Q: What does r2SCAN (on a learned potential's structures, which DFT didn't relax again where its forces were small, with any size correction from that potential's own relaxations) give for ZnBeF4 [Cmcm] (ion: Zn, by: vacancy, directions: 1)?
A: The activation energy for zinc vacancy hopping is 0.59 eV.

Task: estimate the r2SCAN (on a learned potential's structures, which DFT didn't relax again where its forces were small, with any size correction from that potential's own relaxations) result for orthorhombic Rb2Zn3S4 [Ibam].
Answer: activation energy for zinc vacancy hopping 0.40 eV

Q: What does r2SCAN (on a learned potential's structures, which DFT didn't relax again where its forces were small, with any size correction from that potential's own relaxations) give for rhombohedral ZnNiO3 [R-3] (ion: Zn, by: vacancy, directions: 1)?
A: The activation energy for zinc vacancy hopping is 1.23 eV.